Simulation summary

Compound	Space group	System	Functional	Remark	Result
D022 titanium trialuminide	-	-	r2SCAN, from the Fermi surface	-	mean plasma frequency 4.41 eV
monoclinic calcium bismuth scandium oxide Ca2BiScO6	P21/c	-	r2SCAN	-	electronic permittivity by r2SCAN 4.44
rhombohedral Sc8O3N2	R-3m	ISPIN = 1	r2SCAN	-	volume 14.1 Å³ per atom
monoclinic uranyl divanadate (U2V2O11)	P21/c	-	derived from AMSET without the carriers' screening of phonons (r2SCAN's bands fitted to HSE06's, with spin-orbit coupling), and from the phonons' Boltzmann equation (r2SCAN)	-	peak figure of merit with electrons at 900 K for the lattice scaled from 300 K 0.087
cubic lanthanum bismuth oxide La3BiO	Pm-3m	-	r2SCAN+rVV10, with independent particles	-	film's extinction coefficient k at 193 nm 1.87; film's refractive index n at 193 nm 1.01; thickness for an optical density of 3 at 193 nm 61 nm
tetragonal silver copper titanium sulfide Ag2Cu2TiS4	I-42m	-	r2SCAN+rVV10	-	energy of formation -0.66 eV per atom
orthorhombic germanium monoxide (GeO)	P212121	-	r2SCAN+rVV10	-	bulk modulus 37 GPa
monoclinic titanium zinc oxide Ti4Zn2O	C2/m	-	r2SCAN, from the optical spectrum	-	plasma energy of the free electrons 2.35 eV
orthorhombic calcium uranium platinum germanide CaUPt2Ge2	Imm2	-	r2SCAN	-	density 11.28 g/cm³; energy above competing phases -14 meV/atom; cohesive energy 5.38 eV/atom; states at Fermi level 0.16 per eV per atom
HfMn6Sn6	P6/mmm	-	r2SCAN	-	bulk modulus 66 GPa
rhombohedral magnesium metastannate (MgSnO3)	R3c	-	r2SCAN	-	electronic permittivity 3.74; lowest optical vibration 195 cm⁻¹; highest vibration at Γ, with the longitudinal shift 728 cm⁻¹
cupromolybdite (Cu3Mo2O9)	-	gap: own, wavelength: 193, period: 100, width: 30, height: 150	Meep, on r2SCAN+U	-	wire-grid extinction ratio at 193 nm 31.2 dB; wire-grid transmittance at 193 nm 31 %
tetragonal neodymium ruthenium iridium boride Nd2Ru3IrB4	P-4m2	-	r2SCAN	-	volume 15.3 Å³ per atom
trigonal ZrGe2O6	P-31m	-	HSE06	-	complexity factor of the electrons in HSE06 6.8; electron mass in HSE06, in the lightest direction 0.95 mₑ; electron mass in HSE06, in the heaviest direction 1.23 mₑ; least vertical distance from the electrons' band to the next, near its edge, in HSE06 0.03 eV; assured complexity factor of the electrons in HSE06 4.1; assured density-of-states mass of the electrons in HSE06 2.74 mₑ
Hg2PbGeP4	I-4	-	r2SCAN	-	shear modulus 32 GPa; Young's modulus 82 GPa
orthorhombic barium metavanadate (BaV2O6)	C222	(0 1 1)-oriented surface	r2SCAN	may be polar	surface energy 0.58 J/m²